Simulation summary

With ωB97X-D3(BJ), we obtain for gaseous PO2Br⁺ (doublet, cation of: bromodioxophosphorus) a P Hirshfeld charge of 0.72 e, a minimum Hirshfeld charge on a single O atom of -0.16 e, a most positive stockholder (Hirshfeld) charge of any O atom of 0.00 e, a Br Hirshfeld charge of 0.45 e, a Hirshfeld spin population ρ_spin(P) of 0.01 and a lowest Hirshfeld atomic spin density among the O atoms of 0.03.